Relaxed structures from a DFT study of these cases:
- a 2-atom Nb cluster on Co(0001)
- a single Nb adatom on Co(0001)
- a 3-atom Nb cluster on Co(0001)
- a 4-atom Nb cluster on Co(0001)

They can include metastable forms and reference structures, such as a clean host or a free molecule. Learned potentials proposed many of the starting structures, and made any amorphous part.

A slab (Co64Nb, net moment 108.4 μB), relaxed in RPBE with the first 32 atoms held:
65
Lattice="10.0624 0 0 5.0312 8.7143 0 0 0 25.014" pbc="T T F"
Co 0 0 2.042
Co 2.516 0 2.042
Co 5.031 0 2.042
Co 7.547 0 2.042
Co 1.258 2.179 2.042
Co 3.773 2.179 2.042
Co 6.289 2.179 2.042
Co 8.804 2.179 2.042
Co 2.516 4.357 2.042
Co 5.031 4.357 2.042
Co 7.547 4.357 2.042
Co 10.062 4.357 2.042
Co 3.773 6.536 2.042
Co 6.289 6.536 2.042
Co 8.804 6.536 2.042
Co 11.32 6.536 2.042
Co 2.516 1.452 4.087
Co 5.031 1.452 4.087
Co 7.547 1.452 4.087
Co 10.062 1.452 4.087
Co 3.773 3.631 4.087
Co 6.289 3.631 4.087
Co 8.804 3.631 4.087
Co 11.32 3.631 4.087
Co 5.031 5.81 4.087
Co 7.547 5.81 4.087
Co 10.062 5.81 4.087
Co 12.578 5.81 4.087
Co 6.289 7.988 4.087
Co 8.804 7.988 4.087
Co 11.32 7.988 4.087
Co 13.836 7.988 4.087
Co 2.521 0.003 6.173
Co 7.544 0.003 6.172
Co 3.772 2.181 6.17
Co 6.293 2.181 6.17
Co 8.815 2.167 6.158
Co 11.312 2.167 6.158
Co 5.032 4.354 6.172
Co 7.542 4.372 6.158
Co 10.063 4.358 6.171
Co 12.585 4.372 6.158
Co 3.777 6.538 6.187
Co 6.288 6.538 6.187
Co 8.791 6.535 6.158
Co 11.336 6.535 6.158
Co 5.033 8.713 6.187
Co 10.064 8.712 6.17
Co 2.518 1.453 8.136
Co 5.032 1.453 8.12
Co 7.547 1.453 8.136
Co 3.775 3.631 8.136
Co 6.29 3.631 8.136
Co 5.032 5.805 8.14
Co 6.295 7.991 8.14
Co 8.806 7.989 8.136
Co 11.321 7.989 8.136
Co 13.833 7.991 8.14
Co 10.064 1.475 8.174
Co 8.74 3.594 8.159
Co 11.387 3.594 8.159
Co 7.567 5.799 8.174
Co 12.56 5.799 8.174
Co 10.064 5.886 8.159
Nb 10.064 4.358 9.841

A slab (Co64Nb, net moment 113.9 μB), relaxed in r2SCAN+rVV10 with the first 32 atoms held:
65
Lattice="9.8556 0 0 4.9278 8.5352 0 0 0 24.5" pbc="T T F"
Co 0 0 2
Co 2.464 0 2
Co 4.928 0 2
Co 7.392 0 2
Co 1.232 2.134 2
Co 3.695 2.134 2
Co 6.16 2.134 2
Co 8.623 2.134 2
Co 2.464 4.268 2
Co 4.928 4.268 2
Co 7.392 4.268 2
Co 9.855 4.268 2
Co 3.695 6.402 2
Co 6.16 6.402 2
Co 8.623 6.402 2
Co 11.087 6.402 2
Co 2.464 1.422 4.003
Co 4.928 1.422 4.003
Co 7.392 1.422 4.003
Co 9.855 1.422 4.003
Co 3.695 3.556 4.003
Co 6.16 3.556 4.003
Co 8.623 3.556 4.003
Co 11.087 3.556 4.003
Co 4.928 5.691 4.003
Co 7.392 5.691 4.003
Co 9.855 5.691 4.003
Co 12.32 5.691 4.003
Co 6.16 7.824 4.003
Co 8.623 7.824 4.003
Co 11.087 7.824 4.003
Co 13.552 7.824 4.003
Co 2.467 0.002 6.071
Co 7.389 0.002 6.071
Co 3.692 2.137 6.069
Co 6.165 2.137 6.069
Co 8.634 2.122 6.058
Co 11.078 2.122 6.058
Co 4.928 4.265 6.071
Co 7.387 4.283 6.058
Co 9.856 4.268 6.083
Co 12.325 4.283 6.058
Co 3.7 6.404 6.088
Co 6.156 6.404 6.088
Co 8.608 6.399 6.058
Co 11.104 6.399 6.058
Co 4.928 8.531 6.088
Co 9.856 8.53 6.069
Co 2.467 1.421 7.998
Co 4.928 1.423 7.98
Co 7.39 1.421 7.998
Co 9.856 1.452 8.037
Co 8.566 3.523 8.011
Co 11.146 3.523 8.011
Co 3.699 3.555 7.998
Co 6.158 3.555 7.998
Co 4.928 5.686 8.001
Co 7.417 5.676 8.037
Co 12.295 5.676 8.037
Co 9.856 5.758 8.011
Co 6.164 7.826 8.002
Co 8.624 7.827 7.998
Co 11.088 7.827 7.998
Co 13.548 7.826 8.001
Nb 9.857 4.268 9.728

A slab (Co64Nb2, net moment 106.7 μB), relaxed in RPBE with the first 32 atoms held:
66
Lattice="10.0624 0 0 5.0312 8.7143 0 0 0 25.014" pbc="T T F"
Co 0 0 2.042
Co 2.516 0 2.042
Co 5.031 0 2.042
Co 7.547 0 2.042
Co 1.258 2.179 2.042
Co 3.773 2.179 2.042
Co 6.289 2.179 2.042
Co 8.804 2.179 2.042
Co 2.516 4.357 2.042
Co 5.031 4.357 2.042
Co 7.547 4.357 2.042
Co 10.062 4.357 2.042
Co 3.773 6.536 2.042
Co 6.289 6.536 2.042
Co 8.804 6.536 2.042
Co 11.32 6.536 2.042
Co 2.516 1.452 4.087
Co 5.031 1.452 4.087
Co 7.547 1.452 4.087
Co 10.062 1.452 4.087
Co 3.773 3.631 4.087
Co 6.289 3.631 4.087
Co 8.804 3.631 4.087
Co 11.32 3.631 4.087
Co 5.031 5.81 4.087
Co 7.547 5.81 4.087
Co 10.062 5.81 4.087
Co 12.578 5.81 4.087
Co 6.289 7.988 4.087
Co 8.804 7.988 4.087
Co 11.32 7.988 4.087
Co 13.836 7.988 4.087
Co 3.784 2.203 6.142
Co 8.817 2.186 6.125
Co 8.792 6.537 6.148
Co 11.346 6.533 6.142
Co 7.542 8.703 6.148
Co 5.032 0.001 6.161
Co 7.552 0.007 6.168
Co 6.298 2.18 6.168
Co 11.313 2.183 6.167
Co 10.062 4.348 6.168
Co 2.523 4.362 6.178
Co 5.033 4.358 6.183
Co 7.547 4.372 6.176
Co 3.775 6.537 6.183
Co 6.29 6.536 6.199
Co 5.045 8.707 6.176
Co 2.607 1.409 8.12
Co 5.041 1.448 8.118
Co 7.544 1.451 8.138
Co 6.286 3.631 8.141
Co 5.032 5.81 8.144
Co 10.071 5.91 8.12
Co 8.8 7.986 8.14
Co 11.322 7.999 8.118
Co 13.835 7.986 8.141
Co 9.987 1.422 8.197
Co 3.762 3.621 8.164
Co 8.74 3.581 8.197
Co 7.561 5.806 8.181
Co 12.563 5.805 8.164
Co 6.293 8.002 8.181
Co 11.357 3.653 8.255
Nb 1.345 1.911 9.896
Nb 9.874 4.567 9.896

A slab (Co64Nb2, net moment 112.8 μB), relaxed in r2SCAN+rVV10 with the first 32 atoms held:
66
Lattice="9.8556 0 0 4.9278 8.5352 0 0 0 24.5" pbc="T T F"
Co 0 0 2
Co 2.464 0 2
Co 4.928 0 2
Co 7.392 0 2
Co 1.232 2.134 2
Co 3.695 2.134 2
Co 6.16 2.134 2
Co 8.623 2.134 2
Co 2.464 4.268 2
Co 4.928 4.268 2
Co 7.392 4.268 2
Co 9.855 4.268 2
Co 3.695 6.402 2
Co 6.16 6.402 2
Co 8.623 6.402 2
Co 11.087 6.402 2
Co 2.464 1.422 4.003
Co 4.928 1.422 4.003
Co 7.392 1.422 4.003
Co 9.855 1.422 4.003
Co 3.695 3.556 4.003
Co 6.16 3.556 4.003
Co 8.623 3.556 4.003
Co 11.087 3.556 4.003
Co 4.928 5.691 4.003
Co 7.392 5.691 4.003
Co 9.855 5.691 4.003
Co 12.32 5.691 4.003
Co 6.16 7.824 4.003
Co 8.623 7.824 4.003
Co 11.087 7.824 4.003
Co 13.552 7.824 4.003
Co 8.628 2.137 6.009
Co 3.708 2.16 6.034
Co 11.116 6.399 6.035
Co 7.4 0.006 6.07
Co 6.169 2.139 6.07
Co 11.08 2.142 6.089
Co 2.47 4.271 6.073
Co 4.933 4.273 6.081
Co 7.39 4.288 6.077
Co 9.858 4.257 6.089
Co 3.703 6.403 6.081
Co 6.159 6.401 6.107
Co 8.608 6.401 6.052
Co 4.945 8.523 6.077
Co 7.383 8.522 6.052
Co 9.852 8.533 6.069
Co 2.546 1.387 7.968
Co 4.935 1.418 7.987
Co 7.376 1.414 7.997
Co 9.783 1.416 8.038
Co 3.682 3.543 8.019
Co 8.581 3.497 8.038
Co 6.159 3.56 8.005
Co 4.932 5.692 8.011
Co 12.301 5.685 8.019
Co 9.866 5.78 7.969
Co 8.622 7.823 8.018
Co 11.088 7.833 7.987
Co 13.554 7.822 8.005
Co 11.126 3.579 8.132
Co 7.413 5.678 8.064
Co 6.16 7.848 8.065
Nb 1.303 1.859 9.787
Nb 9.654 4.466 9.787

A slab (Co64Nb3, net moment 108.6 μB), relaxed in RPBE with the first 32 atoms held:
67
Lattice="10.0624 0 0 5.0312 8.7143 0 0 0 25.014" pbc="T T F"
Co 0 0 2.042
Co 2.516 0 2.042
Co 5.031 0 2.042
Co 7.547 0 2.042
Co 1.258 2.179 2.042
Co 3.773 2.179 2.042
Co 6.289 2.179 2.042
Co 8.804 2.179 2.042
Co 2.516 4.357 2.042
Co 5.031 4.357 2.042
Co 7.547 4.357 2.042
Co 10.062 4.357 2.042
Co 3.773 6.536 2.042
Co 6.289 6.536 2.042
Co 8.804 6.536 2.042
Co 11.32 6.536 2.042
Co 2.516 1.452 4.087
Co 5.031 1.452 4.087
Co 7.547 1.452 4.087
Co 10.062 1.452 4.087
Co 3.773 3.631 4.087
Co 6.289 3.631 4.087
Co 8.804 3.631 4.087
Co 11.32 3.631 4.087
Co 5.031 5.81 4.087
Co 7.547 5.81 4.087
Co 10.062 5.81 4.087
Co 12.578 5.81 4.087
Co 6.289 7.988 4.087
Co 8.804 7.988 4.087
Co 11.32 7.988 4.087
Co 13.836 7.988 4.087
Co 3.777 2.198 6.147
Co 6.287 2.198 6.148
Co 8.811 2.183 6.149
Co 8.789 6.53 6.149
Co 11.339 6.529 6.147
Co 7.534 8.704 6.15
Co 12.594 8.703 6.148
Co 5.032 0.001 6.163
Co 11.314 2.183 6.154
Co 10.064 4.35 6.154
Co 2.528 4.364 6.164
Co 5.032 4.36 6.196
Co 7.535 4.365 6.163
Co 3.776 6.535 6.196
Co 6.289 6.536 6.196
Co 5.032 8.701 6.164
Co 2.588 1.413 8.125
Co 5.03 1.45 8.127
Co 7.474 1.41 8.122
Co 5.033 5.811 8.145
Co 10.064 5.893 8.124
Co 8.808 7.99 8.128
Co 11.318 7.989 8.127
Co 10.057 1.417 8.211
Co 3.763 3.619 8.166
Co 6.3 3.619 8.167
Co 8.772 3.646 8.211
Co 11.351 3.649 8.223
Co 7.563 5.807 8.166
Co 12.562 5.807 8.166
Co 6.295 8.005 8.167
Co 13.831 8.003 8.167
Nb 1.386 2.085 10.063
Nb 8.655 2.096 10.065
Nb 10.049 4.518 10.063

A slab (Co64Nb3, net moment 116 μB), relaxed in r2SCAN+rVV10 with the first 32 atoms held:
67
Lattice="9.8556 0 0 4.9278 8.5352 0 0 0 24.5" pbc="T T F"
Co 0 0 2
Co 2.464 0 2
Co 4.928 0 2
Co 7.392 0 2
Co 1.232 2.134 2
Co 3.695 2.134 2
Co 6.16 2.134 2
Co 8.623 2.134 2
Co 2.464 4.268 2
Co 4.928 4.268 2
Co 7.392 4.268 2
Co 9.855 4.268 2
Co 3.695 6.402 2
Co 6.16 6.402 2
Co 8.623 6.402 2
Co 11.087 6.402 2
Co 2.464 1.422 4.003
Co 4.928 1.422 4.003
Co 7.392 1.422 4.003
Co 9.855 1.422 4.003
Co 3.695 3.556 4.003
Co 6.16 3.556 4.003
Co 8.623 3.556 4.003
Co 11.087 3.556 4.003
Co 4.928 5.691 4.003
Co 7.392 5.691 4.003
Co 9.855 5.691 4.003
Co 12.32 5.691 4.003
Co 6.16 7.824 4.003
Co 8.623 7.824 4.003
Co 11.087 7.824 4.003
Co 13.552 7.824 4.003
Co 1.233 2.133 6.049
Co 3.702 2.155 6.049
Co 6.154 2.155 6.049
Co 9.856 4.269 6.05
Co 8.603 6.396 6.049
Co 11.109 6.396 6.049
Co 7.377 8.52 6.049
Co 12.335 8.52 6.049
Co 4.928 0 6.078
Co 8.623 2.134 6.05
Co 2.478 4.276 6.057
Co 4.928 4.274 6.096
Co 7.378 4.276 6.057
Co 3.701 6.398 6.097
Co 6.154 6.399 6.097
Co 4.928 8.519 6.057
Co 2.54 1.379 7.977
Co 4.928 1.421 8.011
Co 7.317 1.379 7.978
Co 9.855 1.409 8.036
Co 3.683 3.541 8.03
Co 6.174 3.541 8.03
Co 8.613 3.563 8.036
Co 11.1 3.563 8.036
Co 4.928 5.69 8.011
Co 7.413 5.687 8.03
Co 12.299 5.686 8.03
Co 9.855 5.778 7.977
Co 6.167 7.844 8.03
Co 8.626 7.825 8.011
Co 11.086 7.825 8.011
Co 13.544 7.844 8.03
Nb 1.359 2.058 9.957
Nb 8.495 2.062 9.958
Nb 9.859 4.415 9.957

A slab (Co64Nb4, net moment 107.8 μB), relaxed in RPBE with the first 32 atoms held:
68
Lattice="10.0624 0 0 5.0312 8.7143 0 0 0 25.014" pbc="T T F"
Co 0 0 2.042
Co 2.516 0 2.042
Co 5.031 0 2.042
Co 7.547 0 2.042
Co 1.258 2.179 2.042
Co 3.773 2.179 2.042
Co 6.289 2.179 2.042
Co 8.804 2.179 2.042
Co 2.516 4.357 2.042
Co 5.031 4.357 2.042
Co 7.547 4.357 2.042
Co 10.062 4.357 2.042
Co 3.773 6.536 2.042
Co 6.289 6.536 2.042
Co 8.804 6.536 2.042
Co 11.32 6.536 2.042
Co 2.516 1.452 4.087
Co 5.031 1.452 4.087
Co 7.547 1.452 4.087
Co 10.062 1.452 4.087
Co 3.773 3.631 4.087
Co 6.289 3.631 4.087
Co 8.804 3.631 4.087
Co 11.32 3.631 4.087
Co 5.031 5.81 4.087
Co 7.547 5.81 4.087
Co 10.062 5.81 4.087
Co 12.578 5.81 4.087
Co 6.289 7.988 4.087
Co 8.804 7.988 4.087
Co 11.32 7.988 4.087
Co 13.836 7.988 4.087
Co 2.519 0.006 6.119
Co 7.544 0.007 6.118
Co 1.267 2.194 6.126
Co 3.787 2.217 6.134
Co 6.278 2.216 6.135
Co 8.797 2.193 6.128
Co 5.032 0.007 6.169
Co 10.064 4.347 6.18
Co 5.032 4.385 6.198
Co 7.547 4.379 6.178
Co 12.58 4.379 6.178
Co 6.29 6.55 6.203
Co 8.798 6.535 6.166
Co 11.329 6.535 6.165
Co 13.837 6.549 6.202
Co 5.033 8.696 6.167
Co 2.597 1.427 8.083
Co 7.467 1.427 8.086
Co 10.063 1.447 8.092
Co 5.032 1.456 8.123
Co 8.819 7.978 8.144
Co 11.306 7.977 8.144
Co 3.777 3.637 8.155
Co 6.286 3.637 8.155
Co 8.739 3.581 8.228
Co 11.386 3.581 8.231
Co 5.032 5.831 8.196
Co 7.557 5.802 8.195
Co 10.063 5.847 8.151
Co 12.57 5.802 8.194
Co 6.376 8.018 8.227
Co 13.748 8.019 8.224
Nb 10.058 4.29 9.983
Nb 5.022 7.932 10.139
Nb 1.321 1.641 10.19
Nb 8.753 1.64 10.198

A slab (Co64Nb4, net moment 109.8 μB), relaxed in RPBE with the first 32 atoms held:
68
Lattice="10.0624 0 0 5.0312 8.7143 0 0 0 25.014" pbc="T T F"
Co 0 0 2.042
Co 2.516 0 2.042
Co 5.031 0 2.042
Co 7.547 0 2.042
Co 1.258 2.179 2.042
Co 3.773 2.179 2.042
Co 6.289 2.179 2.042
Co 8.804 2.179 2.042
Co 2.516 4.357 2.042
Co 5.031 4.357 2.042
Co 7.547 4.357 2.042
Co 10.062 4.357 2.042
Co 3.773 6.536 2.042
Co 6.289 6.536 2.042
Co 8.804 6.536 2.042
Co 11.32 6.536 2.042
Co 2.516 1.452 4.087
Co 5.031 1.452 4.087
Co 7.547 1.452 4.087
Co 10.062 1.452 4.087
Co 3.773 3.631 4.087
Co 6.289 3.631 4.087
Co 8.804 3.631 4.087
Co 11.32 3.631 4.087
Co 5.031 5.81 4.087
Co 7.547 5.81 4.087
Co 10.062 5.81 4.087
Co 12.578 5.81 4.087
Co 6.289 7.988 4.087
Co 8.804 7.988 4.087
Co 11.32 7.988 4.087
Co 13.836 7.988 4.087
Co 7.529 4.35 6.114
Co 10.064 4.353 6.129
Co 7.567 8.713 6.147
Co 10.036 0.007 6.162
Co 1.252 2.163 6.162
Co 3.776 2.183 6.175
Co 6.292 2.166 6.174
Co 8.803 2.16 6.159
Co 2.533 4.374 6.151
Co 5.04 4.369 6.152
Co 3.784 6.544 6.199
Co 6.278 6.539 6.171
Co 8.825 6.547 6.151
Co 11.334 6.543 6.164
Co 10.063 8.703 6.194
Co 12.569 8.712 6.21
Co 2.525 1.464 8.144
Co 3.791 3.635 8.137
Co 8.768 3.61 8.102
Co 11.39 3.614 8.104
Co 7.584 5.783 8.1
Co 6.281 8.088 8.093
Co 5.028 1.44 8.153
Co 7.538 1.46 8.181
Co 10.062 1.491 8.196
Co 6.26 3.616 8.158
Co 5.036 5.79 8.232
Co 10.103 5.77 8.164
Co 12.585 5.808 8.161
Co 8.764 8.001 8.236
Co 11.293 7.968 8.182
Co 13.842 7.992 8.169
Nb 9.962 3.968 10.131
Nb 6.558 6.713 10.082
Nb 9.199 6.496 10.331
Nb 7.431 4.298 10.367

A slab (Co64Nb4, net moment 108.2 μB), relaxed in RPBE with the first 32 atoms held:
68
Lattice="10.0624 0 0 5.0312 8.7143 0 0 0 25.014" pbc="T T F"
Co 0 0 2.042
Co 2.516 0 2.042
Co 5.031 0 2.042
Co 7.547 0 2.042
Co 1.258 2.179 2.042
Co 3.773 2.179 2.042
Co 6.289 2.179 2.042
Co 8.804 2.179 2.042
Co 2.516 4.357 2.042
Co 5.031 4.357 2.042
Co 7.547 4.357 2.042
Co 10.062 4.357 2.042
Co 3.773 6.536 2.042
Co 6.289 6.536 2.042
Co 8.804 6.536 2.042
Co 11.32 6.536 2.042
Co 2.516 1.452 4.087
Co 5.031 1.452 4.087
Co 7.547 1.452 4.087
Co 10.062 1.452 4.087
Co 3.773 3.631 4.087
Co 6.289 3.631 4.087
Co 8.804 3.631 4.087
Co 11.32 3.631 4.087
Co 5.031 5.81 4.087
Co 7.547 5.81 4.087
Co 10.062 5.81 4.087
Co 12.578 5.81 4.087
Co 6.289 7.988 4.087
Co 8.804 7.988 4.087
Co 11.32 7.988 4.087
Co 13.836 7.988 4.087
Co 3.785 2.197 6.145
Co 6.28 2.197 6.145
Co 8.786 6.537 6.145
Co 11.341 6.537 6.145
Co 7.538 8.697 6.145
Co 12.589 8.697 6.145
Co 5.032 0.001 6.175
Co 8.824 2.19 6.153
Co 11.303 2.19 6.153
Co 10.063 4.336 6.153
Co 2.519 4.359 6.179
Co 5.032 4.361 6.2
Co 7.546 4.359 6.179
Co 3.777 6.535 6.2
Co 6.288 6.535 6.2
Co 5.032 8.712 6.179
Co 2.574 1.42 8.047
Co 7.489 1.419 8.047
Co 10.063 5.877 8.047
Co 5.032 1.451 8.145
Co 8.807 7.99 8.145
Co 11.319 7.989 8.145
Co 3.763 3.623 8.172
Co 6.301 3.623 8.172
Co 5.032 5.81 8.154
Co 7.561 5.805 8.172
Co 12.566 5.805 8.172
Co 6.292 8.002 8.172
Co 13.835 8.002 8.172
Co 10.063 1.418 8.263
Co 8.775 3.649 8.263
Co 11.352 3.649 8.264
Nb 1.486 2.047 10.125
Nb 8.577 2.048 10.126
Nb 10.063 4.621 10.126
Nb 10.062 2.906 11.945

A slab (Co64Nb4, net moment 114.2 μB), relaxed in r2SCAN+rVV10 with the first 32 atoms held:
68
Lattice="9.8556 0 0 4.9278 8.5352 0 0 0 24.5" pbc="T T F"
Co 0 0 2
Co 2.464 0 2
Co 4.928 0 2
Co 7.392 0 2
Co 1.232 2.134 2
Co 3.695 2.134 2
Co 6.16 2.134 2
Co 8.623 2.134 2
Co 2.464 4.268 2
Co 4.928 4.268 2
Co 7.392 4.268 2
Co 9.855 4.268 2
Co 3.695 6.402 2
Co 6.16 6.402 2
Co 8.623 6.402 2
Co 11.087 6.402 2
Co 2.464 1.422 4.003
Co 4.928 1.422 4.003
Co 7.392 1.422 4.003
Co 9.855 1.422 4.003
Co 3.695 3.556 4.003
Co 6.16 3.556 4.003
Co 8.623 3.556 4.003
Co 11.087 3.556 4.003
Co 4.928 5.691 4.003
Co 7.392 5.691 4.003
Co 9.855 5.691 4.003
Co 12.32 5.691 4.003
Co 6.16 7.824 4.003
Co 8.623 7.824 4.003
Co 11.087 7.824 4.003
Co 13.552 7.824 4.003
Co 2.471 0.009 6.023
Co 7.385 0.009 6.023
Co 8.619 2.146 6.034
Co 11.092 2.145 6.032
Co 3.712 2.178 6.037
Co 6.145 2.178 6.037
Co 4.928 0.013 6.079
Co 4.928 4.301 6.094
Co 7.389 4.296 6.065
Co 9.856 4.274 6.09
Co 12.323 4.296 6.064
Co 6.159 6.416 6.102
Co 8.618 6.402 6.078
Co 11.094 6.403 6.079
Co 13.553 6.416 6.102
Co 4.928 8.519 6.077
Co 2.537 1.414 7.939
Co 7.319 1.414 7.94
Co 4.928 1.437 8
Co 9.855 1.438 7.971
Co 8.552 3.517 8.049
Co 11.162 3.515 8.046
Co 3.701 3.577 8.015
Co 6.156 3.576 8.015
Co 9.855 5.721 8.03
Co 8.643 7.822 8.021
Co 11.07 7.824 8.021
Co 4.928 5.728 8.067
Co 7.405 5.696 8.058
Co 12.306 5.696 8.057
Co 6.235 7.875 8.059
Co 13.476 7.875 8.057
Nb 9.864 4.007 9.885
Nb 4.926 7.739 10.039
Nb 1.332 1.498 10.107
Nb 8.528 1.499 10.107

A slab (Co64Nb4, net moment 113.7 μB), relaxed in r2SCAN+rVV10 with the first 32 atoms held:
68
Lattice="9.8556 0 0 4.9278 8.5352 0 0 0 24.5" pbc="T T F"
Co 0 0 2
Co 2.464 0 2
Co 4.928 0 2
Co 7.392 0 2
Co 1.232 2.134 2
Co 3.695 2.134 2
Co 6.16 2.134 2
Co 8.623 2.134 2
Co 2.464 4.268 2
Co 4.928 4.268 2
Co 7.392 4.268 2
Co 9.855 4.268 2
Co 3.695 6.402 2
Co 6.16 6.402 2
Co 8.623 6.402 2
Co 11.087 6.402 2
Co 2.464 1.422 4.003
Co 4.928 1.422 4.003
Co 7.392 1.422 4.003
Co 9.855 1.422 4.003
Co 3.695 3.556 4.003
Co 6.16 3.556 4.003
Co 8.623 3.556 4.003
Co 11.087 3.556 4.003
Co 4.928 5.691 4.003
Co 7.392 5.691 4.003
Co 9.855 5.691 4.003
Co 12.32 5.691 4.003
Co 6.16 7.824 4.003
Co 8.623 7.824 4.003
Co 11.087 7.824 4.003
Co 13.552 7.824 4.003
Co 3.707 2.154 6.042
Co 6.149 2.154 6.042
Co 8.602 6.401 6.042
Co 11.111 6.401 6.042
Co 7.381 8.516 6.042
Co 12.332 8.516 6.042
Co 0.001 0.001 6.079
Co 4.928 0 6.083
Co 8.639 2.143 6.053
Co 11.073 2.143 6.053
Co 2.464 4.268 6.079
Co 4.928 4.273 6.101
Co 7.393 4.268 6.079
Co 9.856 4.25 6.053
Co 3.7 6.399 6.101
Co 6.156 6.399 6.101
Co 2.529 1.386 7.905
Co 7.328 1.386 7.905
Co 9.856 5.765 7.905
Co 4.928 1.421 8.022
Co 3.683 3.549 8.036
Co 6.173 3.549 8.035
Co 4.928 5.69 8.018
Co 7.405 5.683 8.036
Co 12.307 5.683 8.036
Co 6.16 7.84 8.036
Co 8.626 7.825 8.022
Co 11.086 7.825 8.022
Co 13.552 7.84 8.036
Co 9.856 1.409 8.109
Co 8.612 3.564 8.109
Co 11.1 3.564 8.109
Nb 1.477 1.993 9.981
Nb 8.379 1.993 9.981
Nb 9.856 4.551 9.981
Nb 9.856 2.846 11.781
